Simulation summary

Crystal & Symmetry & System & Functional & Remark & Result \\
\hline
trigonal SnGe2SSe2 & #156 & neutral tin antisite on the sulfur site (next to 3 Ge and 3 Sn), 36-atom cell & HSE06 & - & theoretical HOMO-LUMO energy gap ΔEHL 0.000 eV \\
cassiterite (tin dioxide) & - & arsenic substitutional on oxygen, 3.12% As & PBEsol & - & theoretical HOMO-LUMO energy gap ΔEHL 0.000 eV \\
orthorhombic CoGeTe & #61 & neutral tellurium antisite on the germanium site, 24-atom cell & AM05 & - & theoretical HOMO-LUMO energy gap ΔEHL 0.000 eV \\
rhombohedral RbScIn2Cl6 & #146 & zinc substitutional on indium (site 2 of 2), 1 in 6 & HSE06 & - & theoretical HOMO-LUMO energy gap ΔEHL 1.144 eV; total magnetic moment per cell 1 μ_B; largest on-site spin moment 0.406 μ_B \\
rhombohedral SnGeSi12 & #160 & - & GFN1-xTB (tight binding) & - & theoretical HOMO-LUMO energy gap ΔEHL 0.038 eV \\
stannite-type silver zinc tin sulfide & - & niobium substitutional on tin, 1 in 4 & HSE06 & - & theoretical HOMO-LUMO energy gap ΔEHL 0.682 eV; total magnetic moment per cell 0.999 μ_B; largest on-site spin moment 0.738 μ_B \\
tetragonal HfSe & #109 & bismuth substitutional on hafnium, 1 in 18 & HSE06 & - & theoretical HOMO-LUMO energy gap ΔEHL 0.000 eV \\
O1-nickel dioxide & #164 & chromium substitutional on nickel, 1 in 9 & LDA & - & theoretical HOMO-LUMO energy gap ΔEHL 0.000 eV \\
rhombohedral Sc4Al3N7 & #160 & carbon substitutional on nitrogen (site 2 of 7), 4.76% C & AM05 & - & theoretical HOMO-LUMO energy gap ΔEHL 0.000 eV \\
tetragonal Sn6SiO8 & #119 & lithium substitutional on tin, 1 in 12 & B1WC & - & theoretical HOMO-LUMO energy gap ΔEHL 0.000 eV \\
orthorhombic InGa5As3Sb3 & #25 & neutral antimony monovacancy (site 1 of 3), 24-atom cell & optB86b-vdW & - & theoretical HOMO-LUMO energy gap ΔEHL 0.000 eV \\
monoclinic Cr3Mn3O8 & #12 & neutral manganese monovacancy (4-fold site), 28-atom cell & PBEsol & not the ground state; doubtful: the moment doesn't fit the electron count, so bands are partly filled on this k-mesh & theoretical HOMO-LUMO energy gap ΔEHL 0.000 eV \\
trigonal CsRbCd2P2 & #164 & - & LDA & - & theoretical HOMO-LUMO energy gap ΔEHL 0.115 eV \\
NaSe & P63/mmc & Cl substituting for Se, 1 in 16 & DD-r2SCANH & - & theoretical HOMO-LUMO energy gap ΔEHL 1.263 eV; total magnetic moment per cell 1 μ_B; largest on-site spin moment 0.619 μ_B \\
monoclinic Ga5Al3Sb8 & #8 & neutral antimony monovacancy (site 7 of 8), 48-atom cell & HSE06 & - & theoretical HOMO-LUMO energy gap ΔEHL 0.000 eV \\
MgV2P2O10 & C2/m & Cr substituting for V, 1 in 6 & HSE06 & - & theoretical HOMO-LUMO energy gap ΔEHL 2.532 eV; total magnetic moment per cell 7 μ_B; largest on-site spin moment 1.698 μ_B \\